Simulation summary

Crystal, Symmetry, System, Theory, Remark, Ionization potential [eV]
ScCuSe2, "C2/m, no. 12", "(100) face, film thickness 12.5 Å", r2SCAN, -, 5.01
In5PAs2Sb2, "I-4m2, no. 119", "(100) face, film thickness 6.6 Å", LDA, -, 4.74
Cd4HgS4Se, "Imm2, no. 44", "(100) face, film thickness 8.3 Å", PBEsol, -, 5.74
MoSSe, R3m, "sheet, 2 layers", LDA, doubtful, 4.91
ScIn3AlN5, "Imm2, no. 44", "(100) face, film thickness 6.9 Å", HSE06, -, 5.44
zinc titanium nitride (ZnTiN2), "Pna21, no. 33", "(010) face, film thickness 16.2 Å", PBEsol, -, 4.53
CdBr2, P63mc, "sheet, 2 layers", mTASK, -, 7.87
CdSn2I6, C2/m, "sheet, 2 layers", LDA, -, 6.00
LuMoO4Cl, "P-1, no. 2", "(001) face, film thickness 13.0 Å", HSE06, -, 8.97
NaLaTiO4, P4/nmm, "(100) surface, 7.5 Å film", PBEsol, -, 5.04
MgSnCoF6, "P312, no. 149", "(11-20) face, film thickness 5.3 Å", HISS, -, 8.01
Ba2CaS3, "Immm, no. 71", "(001) face, film thickness 13.0 Å", r2SCAN, -, 3.72
YTiF6, Fm-3m, "(001) surface, 4.1 Å film", r2SCAN, -, 3.84
GeSi3, P-4m2, "(100) surface, 5.8 Å film, hydrogen-capped", PBEsol, -, 4.74
YInI6, C2, "sheet, 2 layers", rVV10, -, 6.41
TiSn4S5Se5, Cm, "sheet, 1 layer", r²SCAN+D3(BJ), doubtful, 6.22
CaV3O8, "C2/m, no. 12", "(110) face, film thickness 9.3 Å", vdW-DF2, -, 5.66
CdInAsS, "R3m, no. 160", "(11-20) face, film thickness 6.3 Å", HISS, -, 6.05
CsRb2MgBr5, "Immm, no. 71", "(100) face, film thickness 5.2 Å", PBEsol, -, 5.43
Sn2PtS5Se, -, "neutral V_Sn (next to 5 S and 1 Se) in a sheet, calculated in a cell of 27 atoms", EV93, doubtful, 5.84
CaAg2S2, "P-3m1, no. 164", "(10-11) face, film thickness 9.5 Å", LDA, -, 4.95
Ga2PSb, Cm, "(010) surface, 6.1 Å film", PBEsol+D3(BJ), -, 4.99
Na2TiO3, "C2/c, no. 15", "(001) face, film thickness 10.0 Å", r2SCAN, -, 5.34
WTiO4, "P21, no. 4", "(001) face, film thickness 5.1 Å", HISS+SOC, -, 7.42
SrCo2N2, I4/mcm, "(100) surface, 12.0 Å film", HISS+SOC, -, 3.46
Bi3InTe6, "Cmc21, no. 36", "(110) face, film thickness 9.6 Å", HSE06, -, 5.79
titanium trisulfide (TiS3), "Cmcm, no. 63", "2D slab, 1 ML", HISS, -, 6.07
hafnon (hafnium silicate), -, "(110) face, film thickness 9.3 Å", PBEsol, -, 7.91
La2CoRhO6, "R-3, no. 148", "(11-20) face, film thickness 8.4 Å", HSE06, -, 5.93
NiS2, P21/c, "sheet, 1 layer", LDA, -, 5.54
Ba2CaAg2S4, C2/m, "(010) surface, 6.1 Å film", SOGGA, -, 3.27
CaHOF, Pmn21, "(100) surface, 8.8 Å film", r2SCAN, -, 5.67